Simulation summary

Task: estimate the r2SCAN meta-GGA result for orthorhombic LaRuGa4 (space group Cmcm, No. 63).
Answer: La 5d electron count per atom (filled states) 2.3, band center ε_5d − EF of occupied La states -2.43 eV, La 4f electron count per atom (filled states) 0.2, band center ε_4f − EF of occupied La states -1.47 eV, Ru 4d electron count per atom (filled states) 7.5 and band center ε_4d − EF of occupied Ru states -2.04 eV

Q: What does r2SCAN meta-GGA give for rhombohedral YMn12C6 (space group R-3m, No. 166)?
A: The Y 4d electron count per atom (filled states) is 2.1, the band center ε_4d − EF of occupied Y states is -2.78 eV, the Mn 3d electron count per atom (filled states) is 5.7, the band center ε_3d − EF of occupied Mn states is -2.55 eV, the C 2p electron count per atom (filled states) is 3.5 and the band center ε_2p − EF of occupied C states is -5.06 eV.

Q: What does r2SCAN meta-GGA give for orthorhombic Sr3Ag4Si4 (space group Immm, No. 71)?
A: The Ag 4d electron count per atom (filled states) is 9.8, the band center ε_4d − EF of occupied Ag states is -5.30 eV, the Si 3p electron count per atom (filled states) is 3.6 and the band center ε_3p − EF of occupied Si states is -2.35 eV.

Task: estimate the r²SCAN+rVV10 result for PtH14C10O4 (space group P-1).
Answer: O 2p electron count per atom (filled states) 4.6 and centroid of the occupied O 2p PDOS (E_VBM = 0) -5.23 eV

Q: What does r2SCAN meta-GGA give for orthorhombic CeTiAsO2 (space group Cmcm, No. 63)?
A: The Ce 5d electron count per atom (filled states) is 1.4, the band center ε_5d − EF of occupied Ce states is -4.83 eV, the Ce 4f electron count per atom (filled states) is 1.1, the band center ε_4f − EF of occupied Ce states is -0.83 eV, the Ti 3d electron count per atom (filled states) is 2.5 and the band center ε_3d − EF of occupied Ti states is -3.78 eV.

Q: What does r2SCAN meta-GGA give for monoclinic La3Os2O10 (space group C2/m, No. 12)?
A: The La 5d electron count per atom (filled states) is 1.1, the centroid of the occupied La 5d PDOS (E_VBM = 0) is -3.97 eV, the La 4f electron count per atom (filled states) is 0.2, the centroid of the occupied La 4f PDOS (E_VBM = 0) is -2.92 eV, the Os 5d electron count per atom (filled states) is 5.2 and the centroid of the occupied Os 5d PDOS (E_VBM = 0) is -5.39 eV.

Task: estimate the r²SCAN+rVV10 result for RbK2AgO (space group P4/mmm).
Answer: Rb 4p electron count per atom (filled states) 6.0, centroid of the occupied Rb 4p PDOS (E_VBM = 0) -11.41 eV, K 3p electron count per atom (filled states) 6.0, centroid of the occupied K 3p PDOS (E_VBM = 0) -14.09 eV, Ag 4d electron count per atom (filled states) 10 and centroid of the occupied Ag 4d PDOS (E_VBM = 0) -4.14 eV

Task: estimate the r2SCAN meta-GGA result for La2Pd4SbAs3 (space group P-4m2).
Answer: Sb 5s electron count per atom (filled states) 1.6, band center ε_5s − EF of occupied Sb states -9.82 eV, Sb 5p electron count per atom (filled states) 3.3, band center ε_5p − EF of occupied Sb states -3.90 eV, As 4s electron count per atom (filled states) 1.6 and band center ε_4s − EF of occupied As states -11.47 eV

Task: estimate the r²SCAN+rVV10 result for tetragonal Rb2HfBr5F (space group I4mm, No. 107).
Answer: F 2p electron count per atom (filled states) 5.5 and centroid of the occupied F 2p PDOS (E_VBM = 0) -4.22 eV

Task: estimate the r2SCAN meta-GGA result for tetragonal Ca2Rh3PtSb4 (space group P-4m2, No. 115).
Answer: Sb 5p electron count per atom (filled states) 3.6 and band center ε_5p − EF of occupied Sb states -3.91 eV

Q: What does r2SCAN meta-GGA give for pyrochlore Lu2Ru2O7?
A: The O 2p electron count per atom (filled states) is 4.9 and the centroid of the occupied O 2p PDOS (E_VBM = 0) is -4.40 eV.

Q: What does r2SCAN meta-GGA give for YCoSn (space group Pnma)?
A: The Sn 5p electron count per atom (filled states) is 3.2 and the band center ε_5p − EF of occupied Sn states is -2.72 eV.

Q: What does r2SCAN meta-GGA give for AgSeF6 (space group P312)?
A: The Ag 4d electron count per atom (filled states) is 9.7, the band center ε_4d − EF of occupied Ag states is -1.74 eV, the Se 4p electron count per atom (filled states) is 1.5, the band center ε_4p − EF of occupied Se states is -7.99 eV, the F 2p electron count per atom (filled states) is 5.4 and the band center ε_2p − EF of occupied F states is -4.61 eV.

Q: What does r2SCAN meta-GGA give for monoclinic BiTiBO5 (space group C2/c, No. 15)?
A: The Bi 6s electron count per atom (filled states) is 1.9, the centroid of the occupied Bi 6s PDOS (E_VBM = 0) is -8.30 eV, the Bi 6p electron count per atom (filled states) is 1.2, the centroid of the occupied Bi 6p PDOS (E_VBM = 0) is -4.30 eV, the Ti 3d electron count per atom (filled states) is 1.9 and the centroid of the occupied Ti 3d PDOS (E_VBM = 0) is -4.04 eV.

Q: What does r²SCAN+rVV10 give for tetragonal LiAl5Se8 (space group P-42m, No. 111)?
A: The Al 3p electron count per atom (filled states) is 1.6, the Se 4p electron count per atom (filled states) is 4.7 and the centroid of the occupied Se 4p PDOS (E_VBM = 0) is -2.75 eV.

Q: What does r2SCAN meta-GGA give for rhombohedral Zr2MnFe3 (space group R-3m, No. 166)?
A: The Zr 4d electron count per atom (filled states) is 3.2, the band center ε_4d − EF of occupied Zr states is -2.16 eV, the Mn 3d electron count per atom (filled states) is 5.8, the band center ε_3d − EF of occupied Mn states is -2.09 eV, the Fe 3d electron count per atom (filled states) is 6.8 and the band center ε_3d − EF of occupied Fe states is -2.33 eV.